Simulation summary

Ti (0001)–Re-terminated rhenium diboride-structured ReB₂ (0001) interface
functional: r²SCAN+rVV10
spacing: 2.25 Å

P42/nmc ZrO2(100) on Pmc21 AlGaN2(100) [wurtzite (11-20)]
functional: r²SCAN+rVV10 with HSE06 band edges
valence offset (film less substrate): -1.93 eV
conduction offset (film less substrate): -0.63 eV

F-43m GaP(110) on R-3m Sr3P2O8(0001)
functional: r²SCAN+rVV10
work of separation: 0.27 J/m²
shortest distance across: 3.17 Å
interface dipole: 0.45 eV

Nb₂O₅ (100) [C2/c]/RbHoSe₂ (101̄4) [R3̄m] heterostructure
functional: r²SCAN+rVV10 with HSE06 band edges
remark: 4f levels left out
valence offset (film less substrate): -3.32 eV
conduction offset (film less substrate): -1.78 eV

AlSb (110) [F4̄3m]/InAs (110) [F4̄3m] heterostructure
functional: HSE
remark: this method missed its lab check
conduction offset (film less substrate): 1.56 eV
experiment: the interface of AlSb with InAs: conduction band offset = 1.35 eV (in size)

CuAlSe₂ (110) [I4̄2d]/CaHCl (001) [P4/nmm] heterostructure
functional: r²SCAN+rVV10 with HSE06 band edges
valence offset (film less substrate): 1.47 eV
conduction offset (film less substrate): -1.14 eV

TiRh3 on AlP(001)
functional: r²SCAN with HSE06 band edges
remark: this method failed its lab check
electron barrier: 0.70 eV
hole barrier: 1.55 eV

chlorine on an interstitial interface site of a PtSi(110) film on Si₀.₅Ge₀.₅(111), at a coverage of 1.25 × 10¹⁴ atoms cm⁻²
functional: r²SCAN
remark: a lone dopant may differ; an idealized interface; this method failed its lab check
segregation energy (from the interior of Si0.5Ge0.5): -2.64 eV
segregation energy (from the interior of PtSi): -4.86 eV
partition energy (inside PtSi less inside Si0.5Ge0.5): 2.23 eV